Q: What does DFT (r2SCAN) give for a (010) surface slab of cadmium germanium nitride (with a thickness of about 14 Å, orientation given in the ordered crystal's own axes)?
A: The calculated smallest direct gap is 1.443 eV.

Q: What does HSE06+D3(BJ) give for a sheet of InSbO3 in R-3 (3 layers)?
A: The calculated smallest direct gap is 4.296 eV.